{"compound": "Ba3(UO2)2(As2O7)(AsO4)2", "space_group": "C2/c", "method": "r2SCAN shifted to the HSE06 gap", "direct absorption edge (α = 1 μm⁻¹) [eV]": 4.57, "calculated excess of the optical onset over the energy gap [eV]": 0.05, "direct absorption edge (α = 10 μm⁻¹) [eV]": 5.01, "absorption coefficient at 589 nm from direct transitions [per μm]": 0.00, "ideal solar cell efficiency for a 0.5 μm thick absorber with direct absorption only [%]": 0.0}
{"compound": "CdMg4S5", "space_group": "P3m1", "method": "r2SCAN shifted to the HSE06 gap", "direct absorption edge (α = 1 μm⁻¹) [eV]": 3.26, "calculated excess of the optical onset over the energy gap [eV]": 0.04, "direct absorption edge (α = 10 μm⁻¹) [eV]": 5.08, "absorption coefficient at 589 nm from direct transitions [per μm]": 0.00, "ideal solar cell efficiency for a 0.5 μm thick absorber with direct absorption only [%]": 2.2}